First-principles data

Within r²SCAN shifted to the HSE06 gap, CsNaPuF6 (P-31c) is found to have an onset of direct absorption at 1 per μm of 6.81 eV, a computed onset above band gap of 2.82 eV, an onset of direct absorption at 10 per μm of 8.04 eV, a direct absorption at 589 nm of 0.00 per μm and an efficiency of an ideal solar cell 0.5 μm thick by direct absorption of 0.0 %.

C9H6FNO2 (P21/c) was studied in r²SCAN+rVV10 shifted to the HSE06 gap, where its onset of direct absorption at 1 per μm equals 4.08 eV, its computed onset above band gap equals 0.10 eV, its onset of direct absorption at 10 per μm equals 4.29 eV, its direct absorption at 589 nm equals 0.00 per μm and its efficiency of an ideal solar cell 0.5 μm thick by direct absorption equals 0.0 %.

Within r²SCAN+U shifted to the HSE06 gap, monoclinic beryllium cobalt chloride (Be₂CoCl₆) (C2/c) is found to have an onset of direct absorption at 1 per μm of 4.69 eV, a computed onset above band gap of 0.05 eV, an onset of direct absorption at 10 per μm of 5.68 eV, a direct absorption at 589 nm of 0.00 per μm and an efficiency of an ideal solar cell 0.5 μm thick by direct absorption of 0.0 %.

Within r²SCAN+rVV10 shifted to the HSE06 gap, rhombohedral europium gallium iodide (EuGa₂I₆) (R3) is found to have an onset of direct absorption at 1 per μm of 3.07 eV, a computed onset above band gap of 0.07 eV, an onset of direct absorption at 10 per μm of 4.93 eV, a direct absorption at 589 nm of 0.00 per μm and an efficiency of an ideal solar cell 0.5 μm thick by direct absorption of 3.5 %.

Within r²SCAN shifted to the HSE06 gap, orthorhombic LiCuVO₄ (lithium copper vanadate) (Imma) is found to have an onset of direct absorption at 1 per μm of 3.78 eV, a computed onset above band gap of 0.46 eV, an onset of direct absorption at 10 per μm of 4.05 eV, a direct absorption at 589 nm of 0.00 per μm and an efficiency of an ideal solar cell 0.5 μm thick by direct absorption of 0.6 %.

Within r²SCAN+rVV10 shifted to the HSE06 gap, monoclinic C₄H₁₂CuN₂O₄ (P2₁/c) is found to have an onset of direct absorption at 1 per μm of 4.81 eV, a computed onset above band gap of 0.89 eV, an onset of direct absorption at 10 per μm of 6.15 eV, a direct absorption at 589 nm of 0.00 per μm and an efficiency of an ideal solar cell 0.5 μm thick by direct absorption of 0.0 %.

Within r²SCAN+U shifted to the HSE06 gap, Rb3Mn2Cl4F3 (Imm2) is found to have an onset of direct absorption at 1 per μm of 6.16 eV, a computed onset above band gap of 0.63 eV, an onset of direct absorption at 10 per μm of 6.65 eV, a direct absorption at 589 nm of 0.00 per μm and an efficiency of an ideal solar cell 0.5 μm thick by direct absorption of 0.0 %.

Ca4V2O9 (P-3c1) was studied in r²SCAN shifted to the HSE06 gap, where its onset of direct absorption at 1 per μm equals 3.69 eV, its computed onset above band gap equals 0.04 eV, its onset of direct absorption at 10 per μm equals 3.91 eV, its direct absorption at 589 nm equals 0.00 per μm and its efficiency of an ideal solar cell 0.5 μm thick by direct absorption equals 0.5 %.

Within r²SCAN shifted to the HSE06 gap, RbDyMo2O8 (P-3m1) (remark: 4f levels left out) is found to have an onset of direct absorption at 1 per μm of 5.63 eV, a computed onset above band gap of 0.08 eV, an onset of direct absorption at 10 per μm of 5.76 eV, a direct absorption at 589 nm of 0.00 per μm and an efficiency of an ideal solar cell 0.5 μm thick by direct absorption of 0.0 %.

orthorhombic PbUO₂(SeO₃)₂ (Pmc2₁) was studied in r²SCAN shifted to the HSE06 gap, where its onset of direct absorption at 1 per μm equals 3.77 eV, its computed onset above band gap equals 0.22 eV, its onset of direct absorption at 10 per μm equals 3.92 eV, its direct absorption at 589 nm equals 0.00 per μm and its efficiency of an ideal solar cell 0.5 μm thick by direct absorption equals 0.5 %.

rhombohedral yttrium magnesium hafnium oxide (Y₂MgHfO₆) (R3) was studied in r²SCAN shifted to the HSE06 gap, where its onset of direct absorption at 1 per μm equals 6.49 eV, its computed onset above band gap equals 0.12 eV, its onset of direct absorption at 10 per μm equals 6.66 eV, its direct absorption at 589 nm equals 0.00 per μm and its efficiency of an ideal solar cell 0.5 μm thick by direct absorption equals 0.0 %.

Within r²SCAN+rVV10 shifted to the HSE06 gap, C12H10Cl2N6S2Zn (C2/c) is found to have an onset of direct absorption at 1 per μm of 3.19 eV, a computed onset above band gap of 0.36 eV, an onset of direct absorption at 10 per μm of 3.24 eV, a direct absorption at 589 nm of 0.00 per μm and an efficiency of an ideal solar cell 0.5 μm thick by direct absorption of 2.5 %.